DFT results

With PBEsol on HSE06 bands+SOC, we obtain for tetragonal GeSi2 [I-4m2] (+1.2% uniaxial strain along [001]) (remark: doubtful) an electron mobility averaged over all directions at 300 K of 1424 cm2/V·s, an electron mobility μe in the loading direction at T = 300 K of 1915 cm2/V·s and a mean electron mobility transverse to the applied stress at 300 K of 1178 cm2/V·s.
Calculations on body-centered tetragonal zinc monoxide with PBEsol on HSE06 bands+SOC yield an electron mobility averaged over all directions at 300 K of 369.9 cm2/V·s, an electron mobility perpendicular to the c axis at 300 K of 341.8 cm2/V·s, a c-axis component of the electron mobility tensor at 300 K of 425.9 cm2/V·s, an electron mobility μe in the loading direction at T = 300 K of 425.9 cm2/V·s and a mean electron mobility transverse to the applied stress at 300 K of 341.8 cm2/V·s. Measurements on ZnO (hexagonal, P63mc) find an electron mobility of 150 cm²/(V s) (single crystal, 9.3e+16 carriers per cm³, in the basal plane, Hall mobility, hydrothermal, n-type). Measurements on ZnO (wurtzite, P63mc) find an electron mobility of 170 cm²/(V s) (single crystal, along c, 300 K, Hall mobility). Measurements on ZnO (zincite, P63mc) find an electron mobility of 200 cm²/(V s) (lattice mobility).
With PBEsol on HSE06 bands+SOC, we obtain for B3 beryllium telluride (+1.5% shear strain between [110] and [001]) an electron mobility averaged over all directions at 300 K of 379.9 cm2/V·s and a directionally averaged hole mobility at 300 K of 646.2 cm2/V·s. When unstrained BeTe (zincblende, F-43m) is measured, the hole mobility is 20 cm²/(V s) (298 K).
With PBEsol on HSE06 bands+SOC, we obtain for orthorhombic ZnInNO [Pmc21] an electron mobility averaged over all directions at 300 K of 1064 cm2/V·s.